When CCHCHCHCC adsorbed on Si/Ti-terminated C54-TiSi2(131) (axes a < b < c) is calculated with rev-vdW-DF2, the shortest bond from adsorbate C to surface Ti is 1.92 Å, the shortest bond from adsorbate C to surface Si is 1.83 Å, the longest C-C bond length within the adsorbate is 1.45 Å and the longest C-H bond length within the adsorbate is 1.10 Å.

We ran r2SCAN+rVV10 on 1,3-dimethylimidazol-2-ylidene adsorbed on bare TiN(100) (not dissociated, surface concentration 0.86E14 cm-2) and found that its shortest bond from adsorbate C to surface Ti is 2.31 Å.